First-principles data

formula; case; functional; remark; result
CH2* on Mo(321); -; rev-vdW-DF2; this method missed its lab check; formation energy (against CH4(g) and H2(g)) 0.33 eV
NHN* on Ru(10-11); -; r2SCAN+rVV10//rev-vdW-DF2; the same calculation in rev-vdW-DF2 missed its lab check; formation energy (against NH3(g) and H2(g)) 0.49 eV
O-site Cl dopant in a-InGaZnO4 (270 K/ps quench); original O coordination: 1 Ga at 1.83 Å, 1 Zn at 2.02 Å, 2 In at 2.14 and 2.21 Å, electron chemical potential at the CBM, referred to half a molecule each of Cl2 and O2; HSE06 (relaxed in HSE06); "a learned potential made the glass; not checked against measurements; one site in one model; includes a lasting rearrangement of the glass"; formation energy (charge -1) 3.69 eV